Computed values

Q: What does r2SCAN+rVV10 with HSE06 band edges give for NaMgAs(101) on top of SnS(100)?
A: The valence band offset of NaMgAs with respect to SnS is 0.208 eV and the conduction band offset of NaMgAs with respect to SnS is 0.735 eV.

Q: What does r2SCAN+rVV10 give for Ba<sub>2</sub>OTe(001) grown on trigonal SiO<sub>2</sub>(10-11), coincidence cell 2?
A: The shortest interatomic distance across the interface is 2.36 angstrom.